| Crystal | Case | Functional | Remark | Quadrupole coupling C_Q of ⁶⁷Zn [MHz] | Field-gradient asymmetry η |
|---|---|---|---|---|---|
| amorphous InGaZnO4 | Zn atom (with a share of the trapped electrons; neighbours O at 1.96, 2.01 and 2.12 Å; nearest metal Ga at 2.35 Å; 2.63 Å from the defect) at interstitial H (charge -1; as a hydroxyl; nearest metals Zn at 2.3 Å, Zn at 2.5 Å, Ga at 2.6 Å, Zn at 2.6 Å and Ga at 2.7 Å) | r²SCAN | such values missed their lab check; a learned potential made the glass; metals trap two of the electrons, and in HSE06 such forms are almost never as stable as charge +1 | -24.3 | 0.77 |